Relaxed structures from a DFT study of interstitial C near the interface of Al2O3 on 4H-SiC(0001)

They can include metastable forms and reference structures, such as a clean host or a free molecule. Learned potentials proposed many of the starting structures, and made any amorphous part.

A periodic cell (Al50C76H4O81Si75), relaxed in r2SCAN:
286
Lattice="11.0974 0 0 -0.4268 11.0892 0 0.2194 0.2714 24.2736" pbc="T T T"
C 0.402 8.171 0.114
C 0.006 0.048 0.194
C 8.156 0.795 0.189
C 10.31 3.091 0.217
C 7.293 3.73 0.221
C 4.3 4.42 0.174
C 6.488 6.662 0.234
C 3.452 7.481 0.247
C 5.578 9.63 0.172
C 5.172 1.482 0.34
C 2.259 2.279 0.291
C 2.601 10.414 0.33
C 1.318 5.199 0.363
C 9.454 5.962 0.417
C 8.612 8.987 0.362
Si 0.457 1.785 0.746
Si 6.484 0.247 0.849
Si 8.6 2.526 0.811
Si 4.748 6.165 0.776
Si 1.705 6.989 0.818
Si 6.861 8.414 0.835
Si 0.828 9.899 0.809
Si 5.601 3.251 0.864
Si 7.718 5.435 0.908
Si 3.924 9.172 0.924
Si 9.009 10.721 0.945
Si 3.478 1.029 1.006
Si 2.65 4.006 0.963
Si 9.884 7.707 0.95
Si 10.718 4.72 1.065
C 0.496 1.787 2.706
C 8.595 2.519 2.739
C 4.736 6.204 2.71
C 1.746 6.954 2.736
C 6.888 8.427 2.742
C 0.899 9.9 2.73
C 6.461 0.278 2.753
C 3.475 1.033 2.837
C 5.6 3.249 2.762
C 2.621 3.994 2.819
C 7.727 5.46 2.791
C 9.873 7.7 2.816
C 3.896 9.17 2.789
C 9.015 10.678 2.811
C 10.717 4.734 2.884
Si 1.741 0.538 3.387
Si 9.88 1.31 3.396
Si 6.891 2.014 3.381
Si 3.908 2.768 3.437
Si 0.913 3.484 3.429
Si 8.993 4.228 3.437
Si 6.014 4.978 3.396
Si 3.04 5.736 3.393
Si 0.057 6.474 3.443
Si 8.155 7.194 3.407
Si 5.179 7.922 3.383
Si 2.176 8.676 3.388
Si 10.296 9.432 3.414
Si 7.31 10.152 3.406
Si 4.338 10.884 3.426
C 1.75 0.542 5.285
C 9.871 1.302 5.296
C 6.879 2.019 5.285
C 3.899 2.766 5.316
C 0.91 3.495 5.314
C 9.003 4.24 5.32
C 6.017 4.984 5.292
C 3.038 5.729 5.292
C 0.055 6.465 5.322
C 8.156 7.2 5.301
C 5.173 7.931 5.284
C 2.182 8.675 5.288
C 10.295 9.425 5.3
C 7.304 10.151 5.296
C 4.322 10.89 5.307
Si 6.454 0.293 5.924
Si 3.461 1.035 5.918
Si 0.479 1.775 5.929
Si 8.578 2.517 5.933
Si 5.608 3.259 5.926
Si 2.615 4.001 5.93
Si 10.72 4.733 5.934
Si 7.725 5.477 5.932
Si 4.744 6.215 5.928
Si 1.761 6.955 5.936
Si 9.865 7.7 5.927
Si 6.874 8.429 5.929
Si 3.893 9.164 5.923
Si 0.905 9.907 5.92
Si 9.012 10.658 5.916
C 6.444 0.294 7.806
C 3.461 1.04 7.8
C 0.48 1.774 7.809
C 8.569 2.518 7.821
C 5.608 3.266 7.812
C 2.614 4.001 7.817
C 10.717 4.733 7.818
C 7.731 5.482 7.815
C 4.745 6.217 7.819
C 1.76 6.947 7.822
C 9.863 7.701 7.804
C 6.869 8.432 7.816
C 3.889 9.168 7.816
C 0.907 9.901 7.803
C 9.007 10.657 7.8
Si 8.141 0.786 8.44
Si 5.173 1.538 8.425
Si 2.188 2.273 8.437
Si 10.284 3.001 8.432
Si 4.324 4.491 8.449
Si 9.438 5.982 8.447
Si 0.474 8.176 8.446
Si 8.577 8.93 8.44
Si 2.609 10.407 8.44
Si 10.723 11.131 8.427
Si 7.305 3.774 8.47
Si 1.326 5.221 8.458
Si 6.455 6.706 8.465
Si 3.464 7.447 8.458
Si 5.594 9.662 8.466
C 8.12 0.782 10.335
C 5.168 1.55 10.294
C 2.191 2.279 10.341
C 10.27 2.988 10.311
C 4.321 4.486 10.348
C 9.451 5.997 10.321
C 0.481 8.166 10.34
C 8.572 8.937 10.316
C 2.607 10.417 10.335
C 10.725 11.119 10.309
C 7.309 3.793 10.396
C 1.319 5.205 10.367
C 6.458 6.706 10.351
C 3.454 7.446 10.356
C 5.583 9.664 10.379
Si 3.475 1.054 10.932
Si 0.472 1.763 10.897
Si 8.559 2.502 10.893
Si 2.614 3.997 10.946
Si 0.908 9.89 10.937
Si 8.999 10.654 10.907
Si 6.404 0.308 10.98
Si 5.601 3.257 10.956
Si 10.68 4.723 10.954
Si 7.777 5.546 11.047
Si 4.756 6.219 10.957
Si 1.749 6.921 10.963
Si 9.858 7.721 10.956
Si 6.872 8.428 11.004
Si 3.873 9.173 10.966
H 0.497 1.721 12.373
H 4.72 6.189 12.45
O 10.546 4.638 12.538
O 9.09 10.727 12.542
O 6.205 0.426 12.62
O 3.584 1.127 12.597
O 8.459 2.428 12.558
O 5.562 3.139 12.633
O 2.745 3.994 12.624
O 1.836 6.878 12.624
O 9.76 7.894 12.608
O 6.918 8.311 12.603
O 3.748 9.278 12.616
O 0.906 9.723 12.583
O 7.981 5.729 12.676
Al 4.27 10.902 13.545
Al 3.911 2.8 13.586
Al 8.115 7.439 13.555
Al 2.083 8.502 13.635
Al 6.907 2.28 13.68
Al 9.336 4.056 13.679
Al 10.191 9.432 13.668
Al 9.568 1.022 13.771
Al 2.569 5.407 13.917
O 10.317 2.596 14.185
O 10.492 11.114 14.421
O 7.95 0.995 14.591
O 4.956 1.709 14.623
O 7.688 3.737 14.555
O 8.736 8.9 14.611
O 2.757 10.158 14.603
O 3.884 4.299 14.737
O 2.94 7.078 14.695
O 0.524 8.781 14.719
O 2.041 1.687 14.822
Al 1.129 11.032 14.8
O 1.251 4.568 14.926
Al 0.725 2.821 15.052
O 9.726 5.174 15.083
O 5.24 10.284 15.076
O 7.616 6.837 15.243
Al 7.864 5.127 15.69
Al 6.648 11.154 15.762
Al 0.132 5.514 15.937
Al 3.893 9.55 16.036
Al 8.168 8.391 16.207
Al 4.625 1.391 16.336
Al 4.344 4.364 16.436
O 0.972 6.912 16.533
Al 2.848 7.14 16.454
Al 0.432 8.634 16.53
O 0.671 10.631 16.564
O 11.082 2.456 16.687
O 6.15 4.427 16.652
O 6.327 1.369 16.82
O 4.561 7.966 16.848
O 2.35 8.846 16.839
O 7.416 10.028 16.893
O 3.567 11.01 17.038
O 9.753 8.445 17.119
O 4.017 2.775 17.244
O 3.201 5.541 17.214
O 8.759 5.072 17.321
Al 0.381 0.934 17.449
O 8.494 2.579 17.484
Al 6.785 2.977 17.484
Al 9.976 3.654 17.647
O 0.268 4.785 17.621
O 7.322 7.513 17.757
Al 2.001 10.434 17.84
Al 5.627 7.757 18.235
O 1.925 1.074 18.306
O 10.146 0.254 18.367
Al 1.864 5.108 18.406
Al 8.614 6.459 18.363
O 0.643 9.023 18.636
Al 7.218 10.218 18.677
Al 9.002 1.497 18.776
Al 3.197 2.217 18.87
Al 9.997 8.888 18.902
O 5.637 9.462 18.942
O 6.359 3.451 19.243
O 10.064 2.814 19.334
O 2.471 3.742 19.257
O 7.51 0.809 19.41
O 4.822 1.208 19.413
O 9.857 7.159 19.407
O 2.741 9.999 19.358
O 5.395 6.416 19.506
O 8.404 9.358 19.635
Al 4.362 10.511 19.603
O 1.739 6.407 19.68
O 8.115 5.554 19.799
Al 1.932 8.325 19.764
Al 6.482 5.081 19.932
Al 6.154 2.041 20.33
O 3.606 8.158 20.483
O 2.73 1.491 20.701
Al 11.006 2.434 20.73
C 1.473 1.237 20.946
Al 9.411 6.228 20.916
Al 4.506 6.865 21.084
O 0.522 3.981 21.294
Al 1.596 5.532 21.314
O 10.314 9.458 21.32
Al 8.547 9.185 21.449
O 4.525 10.472 21.424
O 1.542 8.722 21.478
O 4.877 2.622 21.648
O 3.498 5.409 21.577
O 1.325 0.268 21.723
O 9.966 1.216 21.744
O 7.418 2.349 21.7
O 11.028 6.55 21.728
O 6.433 5.173 21.785
O 8.404 7.417 21.823
O 5.854 7.947 21.799
O 7.27 10.465 21.843
O 9.171 4.717 22.042
Al 3.117 9.262 21.985
Al 3.757 1.275 22.192
Al 0.158 8.219 22.376
Al 8.32 0.989 22.456
Al 7.631 3.953 22.529
Al 5.801 9.663 22.462
Al 4.087 4.029 22.592
Al 6.931 6.814 22.586
Al 10.452 10.906 22.564
Al 10.778 4.418 22.814
O 2.893 2.619 23.112
O 3.666 7.983 23.072
O 2.953 10.817 23.122
O 1.333 5.177 23.205
O 9.162 9.531 23.236
H 5.491 1.78 23.521
H 9.67 6.297 23.603

A periodic cell (Al50C76H4O81Si75, charge -1, net moment 1 μB), relaxed in r2SCAN:
286
Lattice="11.0974 0 0 -0.4268 11.0892 0 0.2194 0.2714 24.2736" pbc="T T T"
C 8.182 0.775 0.107
C 4.279 4.415 0.148
C 10.329 3.067 0.222
C 7.312 3.726 0.216
C 6.493 6.642 0.229
C 0.441 8.186 0.198
C 5.586 9.602 0.191
C 0.1 0.085 0.285
C 5.177 1.49 0.292
C 2.24 2.294 0.34
C 3.437 7.482 0.296
C 8.686 8.911 0.259
C 1.296 5.213 0.384
C 9.463 5.962 0.432
C 2.598 10.412 0.356
Si 6.486 0.244 0.788
Si 8.603 2.503 0.78
Si 5.601 3.248 0.818
Si 4.744 6.156 0.757
Si 6.896 8.384 0.79
Si 9.011 10.675 0.823
Si 0.469 1.844 0.885
Si 7.73 5.428 0.901
Si 1.707 6.991 0.869
Si 3.935 9.166 0.933
Si 0.881 9.854 0.912
Si 3.512 1.037 0.983
Si 2.651 4.029 0.968
Si 9.918 7.684 0.979
Si 10.71 4.725 1.059
C 6.47 0.28 2.718
C 8.601 2.503 2.722
C 5.601 3.247 2.74
C 4.74 6.201 2.707
C 6.911 8.42 2.716
C 9.036 10.659 2.736
C 3.478 1.037 2.829
C 0.499 1.79 2.775
C 2.62 3.999 2.829
C 7.733 5.452 2.791
C 1.75 6.948 2.78
C 9.881 7.689 2.839
C 3.898 9.176 2.8
C 0.907 9.902 2.794
C 10.717 4.724 2.889
Si 1.76 0.539 3.417
Si 9.87 1.29 3.388
Si 6.891 2.011 3.358
Si 3.915 2.77 3.43
Si 8.994 4.216 3.432
Si 6.018 4.972 3.385
Si 3.049 5.735 3.408
Si 8.161 7.184 3.407
Si 5.192 7.921 3.366
Si 2.189 8.668 3.42
Si 10.294 9.422 3.421
Si 7.321 10.148 3.364
Si 4.349 10.889 3.415
Si 0.917 3.498 3.457
Si 0.059 6.462 3.462
C 1.758 0.539 5.306
C 9.869 1.286 5.292
C 6.88 2.014 5.273
C 3.901 2.761 5.316
C 0.913 3.494 5.334
C 9.005 4.228 5.321
C 6.019 4.977 5.288
C 3.044 5.723 5.306
C 0.056 6.456 5.338
C 8.157 7.191 5.302
C 5.18 7.926 5.277
C 2.188 8.669 5.311
C 10.293 9.421 5.307
C 7.312 10.147 5.272
C 4.328 10.889 5.303
Si 6.461 0.289 5.913
Si 3.47 1.032 5.926
Si 0.479 1.768 5.936
Si 8.576 2.507 5.929
Si 5.611 3.253 5.923
Si 2.622 3.996 5.942
Si 10.718 4.726 5.947
Si 7.725 5.467 5.93
Si 4.751 6.209 5.929
Si 1.764 6.945 5.949
Si 9.863 7.692 5.933
Si 6.879 8.425 5.92
Si 3.901 9.16 5.925
Si 0.906 9.901 5.932
Si 9.011 10.649 5.919
C 6.446 0.286 7.799
C 3.463 1.032 7.807
C 0.478 1.765 7.817
C 8.568 2.509 7.82
C 5.608 3.258 7.812
C 2.616 3.992 7.828
C 10.716 4.724 7.828
C 7.731 5.473 7.815
C 4.747 6.209 7.821
C 1.76 6.937 7.832
C 9.862 7.694 7.808
C 6.871 8.427 7.81
C 3.892 9.161 7.818
C 0.906 9.892 7.813
C 9.006 10.649 7.803
Si 8.14 0.778 8.443
Si 5.175 1.53 8.43
Si 2.189 2.265 8.448
Si 10.281 2.991 8.439
Si 8.576 8.922 8.443
Si 2.609 10.397 8.447
Si 10.721 11.122 8.437
Si 7.303 3.765 8.474
Si 4.326 4.482 8.458
Si 1.328 5.212 8.469
Si 9.436 5.974 8.452
Si 6.456 6.699 8.464
Si 3.466 7.439 8.463
Si 0.473 8.165 8.453
Si 5.596 9.655 8.466
C 8.117 0.773 10.335
C 5.166 1.54 10.297
C 10.265 2.978 10.316
C 9.447 5.989 10.322
C 6.458 6.697 10.349
C 0.478 8.152 10.344
C 8.57 8.929 10.318
C 2.603 10.404 10.341
C 10.723 11.108 10.319
C 2.189 2.269 10.352
C 7.302 3.783 10.399
C 4.319 4.476 10.358
C 1.319 5.194 10.374
C 3.454 7.436 10.36
C 5.583 9.654 10.374
Si 3.475 1.041 10.942
Si 0.467 1.754 10.904
Si 8.552 2.493 10.903
Si 0.904 9.872 10.948
Si 8.993 10.646 10.918
Si 6.401 0.297 10.984
Si 5.594 3.245 10.98
Si 2.613 3.988 10.966
Si 10.678 4.715 10.956
Si 7.775 5.534 11.048
Si 4.756 6.21 10.962
Si 1.748 6.911 10.973
Si 9.853 7.712 10.963
Si 6.87 8.419 11.004
Si 3.875 9.161 10.972
H 0.486 1.72 12.38
O 10.546 4.639 12.537
H 4.726 6.185 12.454
O 9.073 10.726 12.55
O 6.194 0.402 12.617
O 3.582 1.1 12.604
O 8.446 2.417 12.56
O 5.542 3.125 12.648
O 2.733 3.989 12.643
O 1.832 6.869 12.632
O 9.749 7.886 12.612
O 6.914 8.296 12.6
O 3.762 9.264 12.616
O 0.893 9.683 12.59
O 7.985 5.711 12.675
Al 4.27 10.868 13.536
Al 8.108 7.437 13.569
Al 6.884 2.296 13.706
Al 3.819 2.752 13.658
Al 9.322 4.096 13.686
Al 2.033 8.485 13.67
Al 10.198 9.418 13.695
Al 9.564 1.037 13.768
Al 2.565 5.401 13.944
O 10.304 2.62 14.187
O 10.531 11.133 14.378
O 7.945 1.001 14.589
O 7.69 3.743 14.554
O 8.725 8.899 14.617
O 2.727 10.166 14.578
O 4.961 1.731 14.657
O 2.081 1.783 14.74
O 2.921 7.069 14.713
O 0.482 8.695 14.743
O 3.855 4.29 14.783
Al 1.155 11.119 14.81
O 1.223 4.599 14.929
O 5.24 10.272 15.049
Al 0.709 2.854 15.059
O 9.703 5.234 15.065
O 7.577 6.837 15.23
Al 7.8 5.127 15.705
Al 6.643 11.155 15.759
Al 0.099 5.554 15.931
Al 3.897 9.565 16.026
Al 8.151 8.393 16.226
Al 4.659 1.437 16.384
Al 4.364 4.356 16.479
Al 2.873 7.161 16.476
O 0.658 10.67 16.538
O 6.173 4.367 16.645
O 1.002 6.896 16.625
Al 0.418 8.638 16.576
O 11.085 2.418 16.669
O 6.356 1.369 16.83
O 4.561 7.974 16.843
O 2.346 8.87 16.793
O 7.382 10.02 16.887
O 3.562 11.041 16.975
O 9.736 8.481 17.121
O 4.017 2.795 17.323
O 8.713 5.018 17.306
O 3.218 5.549 17.258
Al 0.35 0.921 17.513
Al 6.884 2.939 17.564
Al 9.932 3.595 17.634
O 0.21 4.786 17.576
O 8.549 2.46 17.723
O 7.305 7.456 17.725
Al 2.024 10.455 17.794
O 1.971 1.084 18.24
Al 5.642 7.787 18.237
Al 1.77 5.259 18.341
Al 8.601 6.422 18.368
O 10.207 0.255 18.561
O 0.607 9.08 18.59
Al 7.141 10.326 18.665
Al 3.234 2.146 18.944
Al 9.935 8.975 18.947
O 5.582 9.482 18.93
O 2.184 3.668 19.139
O 6.376 3.487 19.224
Al 9.135 1.517 19.291
O 10.252 2.974 19.301
O 2.784 9.956 19.281
O 4.803 1.205 19.434
O 9.838 7.182 19.377
O 7.457 0.828 19.485
O 5.367 6.446 19.528
O 1.661 6.51 19.64
O 8.24 9.316 19.565
Al 4.352 10.525 19.708
O 8.127 5.534 19.81
Al 1.822 8.454 19.8
Al 0.725 3.096 20.002
Al 6.472 5.088 19.973
Al 5.992 2.182 20.406
O 3.369 8.104 20.642
C 1.263 1.386 20.683
O 2.683 1.375 20.706
Al 9.445 6.279 20.922
O 10.199 9.562 20.956
Al 4.439 6.881 21.07
O 9.563 1.084 21.18
O 0.59 4.351 21.182
O 4.819 3.102 21.371
Al 1.522 5.885 21.408
Al 8.487 9.179 21.374
Al 10.607 11.249 21.354
O 1.383 9.149 21.503
O 4.504 10.291 21.467
O 3.371 5.533 21.627
O 11.03 6.879 21.741
O 8.321 7.422 21.729
O 7.296 2.357 21.768
O 6.505 5.21 21.806
O 5.745 7.876 21.862
Al 3.049 9.3 22.046
O 7.247 10.342 21.954
O 9.233 4.737 22.066
Al 8.239 0.935 22.348
Al 2.242 1.094 22.439
Al 7.647 3.967 22.517
Al 3.975 4.058 22.517
Al -0.003 8.536 22.485
Al 5.743 9.585 22.495
Al 6.918 6.801 22.571
Al 10.83 4.266 22.747
O 0.582 0.48 23.072
O 2.691 2.688 23.115
O 3.538 8.023 23.148
O 9.387 9.235 23.12
O 2.746 10.824 23.134
O 1.23 5.26 23.236
H 5.315 1.756 23.47
H 9.728 6.287 23.619

A periodic cell (Al50C76H4O81Si75, charge -1, net moment 1 μB), relaxed in r2SCAN:
286
Lattice="11.0974 0 0 -0.4268 11.0892 0 0.2194 0.2714 24.2736" pbc="T T T"
C 8.187 0.766 0.123
C 10.345 3.056 0.21
C 7.33 3.722 0.21
C 4.309 4.431 0.182
C 6.499 6.638 0.226
C 0.448 8.184 0.196
C 5.59 9.602 0.198
C 0.081 0.061 0.26
C 5.192 1.488 0.337
C 3.444 7.495 0.294
C 8.683 8.892 0.265
C 2.27 2.307 0.355
C 1.312 5.211 0.372
C 9.474 5.956 0.426
C 2.624 10.436 0.358
Si 6.501 0.234 0.816
Si 0.495 1.814 0.838
Si 8.623 2.494 0.78
Si 5.624 3.253 0.845
Si 4.756 6.171 0.772
Si 6.902 8.379 0.797
Si 9.02 10.66 0.846
Si 7.744 5.426 0.898
Si 1.713 6.992 0.861
Si 3.94 9.177 0.946
Si 0.89 9.87 0.885
Si 3.508 1.043 1.021
Si 2.663 4.031 0.986
Si 10.723 4.715 1.043
Si 9.927 7.678 0.98
C 6.482 0.271 2.737
C 8.613 2.498 2.721
C 4.749 6.205 2.716
C 6.916 8.414 2.723
C 0.512 1.778 2.755
C 5.616 3.247 2.756
C 2.633 4.001 2.842
C 7.743 5.448 2.789
C 1.76 6.944 2.776
C 9.893 7.683 2.84
C 3.908 9.173 2.812
C 0.923 9.899 2.782
C 9.038 10.645 2.752
C 3.492 1.036 2.856
C 10.73 4.716 2.878
Si 1.767 0.534 3.418
Si 9.886 1.281 3.381
Si 6.905 2.005 3.366
Si 3.925 2.77 3.442
Si 0.925 3.486 3.449
Si 9.008 4.211 3.427
Si 6.03 4.974 3.391
Si 3.057 5.736 3.414
Si 8.172 7.18 3.407
Si 5.2 7.921 3.377
Si 2.196 8.666 3.419
Si 10.31 9.417 3.418
Si 7.331 10.138 3.38
Si 4.359 10.884 3.43
Si 0.071 6.454 3.457
C 1.765 0.534 5.309
C 9.879 1.281 5.289
C 6.89 2.009 5.279
C 3.91 2.759 5.325
C 0.92 3.487 5.33
C 9.014 4.224 5.317
C 6.028 4.975 5.292
C 3.052 5.721 5.311
C 0.065 6.45 5.336
C 8.166 7.187 5.303
C 5.187 7.924 5.285
C 2.195 8.665 5.313
C 10.305 9.416 5.307
C 7.319 10.14 5.283
C 4.336 10.884 5.314
Si 6.469 0.284 5.92
Si 3.476 1.028 5.93
Si 0.486 1.763 5.936
Si 8.588 2.502 5.927
Si 5.62 3.25 5.926
Si 2.627 3.992 5.941
Si 10.727 4.72 5.943
Si 7.735 5.464 5.928
Si 4.758 6.207 5.933
Si 1.771 6.942 5.949
Si 9.873 7.688 5.93
Si 6.887 8.419 5.925
Si 3.907 9.156 5.93
Si 0.914 9.897 5.934
Si 9.021 10.644 5.919
C 6.452 0.282 7.804
C 3.468 1.028 7.812
C 0.484 1.761 7.82
C 8.575 2.504 7.818
C 5.615 3.254 7.813
C 2.62 3.987 7.827
C 10.722 4.719 7.826
C 7.738 5.469 7.812
C 4.753 6.206 7.823
C 1.765 6.933 7.833
C 9.869 7.69 7.806
C 6.877 8.421 7.814
C 3.896 9.158 7.824
C 0.912 9.889 7.817
C 9.013 10.645 7.804
Si 8.146 0.774 8.442
Si 5.18 1.526 8.431
Si 2.194 2.261 8.45
Si 10.286 2.987 8.441
Si 9.442 5.97 8.447
Si 8.583 8.918 8.442
Si 10.727 11.118 8.439
Si 7.311 3.76 8.468
Si 4.331 4.479 8.454
Si 1.333 5.208 8.465
Si 6.463 6.693 8.463
Si 3.47 7.434 8.464
Si 0.478 8.161 8.454
Si 5.602 9.65 8.467
Si 2.614 10.395 8.454
C 8.119 0.769 10.333
C 5.17 1.537 10.3
C 10.267 2.973 10.321
C 9.451 5.986 10.317
C 6.463 6.69 10.349
C 0.48 8.147 10.345
C 8.573 8.925 10.317
C 10.725 11.103 10.323
C 2.194 2.265 10.356
C 7.307 3.779 10.388
C 4.322 4.473 10.351
C 1.323 5.19 10.368
C 3.456 7.43 10.361
C 5.587 9.647 10.373
C 2.606 10.404 10.352
Si 0.471 1.75 10.908
Si 8.548 2.488 10.903
Si 8.993 10.643 10.916
Si 6.404 0.291 10.984
Si 3.48 1.043 10.952
Si 5.601 3.246 10.963
Si 2.617 3.987 10.961
Si 10.683 4.713 10.95
Si 7.78 5.525 11.04
Si 4.76 6.205 10.96
Si 1.749 6.905 10.97
Si 9.853 7.707 10.963
Si 6.874 8.412 11.002
Si 3.878 9.155 10.97
Si 0.904 9.866 10.953
H 0.496 1.712 12.383
O 10.556 4.655 12.531
H 4.73 6.178 12.452
O 9.058 10.725 12.547
O 6.187 0.382 12.615
O 3.598 1.114 12.621
O 8.416 2.42 12.558
O 5.549 3.147 12.633
O 2.742 3.997 12.638
O 1.826 6.857 12.629
O 9.74 7.881 12.611
O 6.912 8.278 12.598
O 3.765 9.256 12.614
O 0.883 9.668 12.596
O 7.997 5.683 12.672
Al 4.261 10.84 13.506
Al 3.885 2.81 13.63
Al 8.107 7.427 13.571
Al 6.869 2.314 13.734
Al 9.3 4.131 13.659
Al 2.001 8.473 13.679
Al 10.184 9.412 13.698
Al 9.552 1.048 13.753
Al 2.548 5.414 13.936
O 10.289 2.639 14.14
O 10.516 11.133 14.365
O 7.944 1.011 14.6
O 7.682 3.754 14.568
O 8.71 8.897 14.618
O 2.702 10.166 14.572
O 5.026 1.821 14.663
O 2.899 7.087 14.707
O 0.451 8.65 14.747
O 2.047 1.782 14.775
O 3.863 4.33 14.768
Al 1.136 11.136 14.816
O 1.207 4.61 14.926
Al 0.676 2.861 15.046
O 9.681 5.286 15.024
O 5.209 10.324 15.058
O 7.545 6.84 15.225
Al 7.805 5.138 15.709
Al 6.642 11.165 15.765
Al 0.07 5.572 15.909
Al 3.866 9.598 16.025
Al 8.133 8.387 16.223
Al 4.681 1.449 16.362
Al 4.358 4.382 16.47
Al 2.883 7.186 16.466
O 0.595 10.637 16.522
O 10.969 2.406 16.616
Al 0.397 8.63 16.587
O 6.166 4.385 16.692
O 1.015 6.881 16.665
O 4.558 8.013 16.823
O 2.328 8.887 16.794
O 6.374 1.382 16.86
O 7.361 10.017 16.889
O 3.527 11.077 16.969
O 9.713 8.444 17.126
O 3.231 5.587 17.237
O 4.027 2.804 17.283
O 8.719 5.027 17.29
Al 0.245 0.911 17.469
O 0.156 4.806 17.542
Al 6.837 2.965 17.63
Al 9.95 3.582 17.684
O 7.298 7.451 17.719
Al 1.967 10.482 17.779
O 8.502 2.547 17.933
O 1.878 1.121 18.137
Al 5.641 7.806 18.213
Al 1.714 5.329 18.27
Al 8.624 6.438 18.346
O 9.668 11.271 18.494
O 0.58 9.084 18.589
Al 7.139 10.338 18.672
Al 3.168 2.181 18.834
O 5.565 9.498 18.913
O 2.167 3.746 18.98
Al 9.907 9.014 18.959
O 10.468 2.814 19.255
O 6.243 3.491 19.313
O 2.733 9.989 19.272
O 4.773 1.207 19.424
Al 9.17 1.496 19.357
O 9.829 7.2 19.387
O 7.416 0.834 19.541
O 5.379 6.475 19.516
O 8.198 9.3 19.584
O 1.666 6.514 19.65
Al 4.318 10.524 19.662
O 8.152 5.5 19.78
Al 1.796 8.467 19.813
Al 6.49 5.123 19.948
Al 0.949 2.935 20.004
Al 6.068 2.055 20.387
O 1.015 1.221 20.634
C 2.414 1.502 20.636
O 3.373 8.15 20.638
Al 9.456 6.269 20.913
Al 4.431 6.906 21.041
O 10.18 9.568 20.954
O 9.557 1.057 21.173
O 0.698 4.195 21.193
Al 1.536 5.81 21.382
Al 8.476 9.148 21.388
O 4.502 10.363 21.447
O 1.366 9.147 21.512
Al 10.608 11.23 21.485
O 3.455 5.471 21.581
O 4.756 2.648 21.669
O -0.054 6.835 21.729
O 8.287 7.371 21.702
O 7.328 2.352 21.766
O 6.466 5.145 21.79
O 5.736 7.875 21.857
O 9.278 4.702 22.03
O 7.244 10.329 21.971
Al 3.017 9.351 22.064
Al 3.48 1.382 22.187
Al 8.26 0.915 22.374
Al 7.695 3.953 22.51
Al -0.006 8.517 22.496
Al 5.728 9.586 22.5
Al 4.041 4.077 22.596
Al 6.89 6.775 22.568
Al 10.877 4.203 22.725
O 0.416 0.312 23.105
O 3.548 8.061 23.145
O 9.353 9.134 23.121
O 2.875 10.91 23.149
O 2.796 2.743 23.175
O 1.269 5.24 23.217
H 5.438 1.779 23.516
H 9.742 6.275 23.611
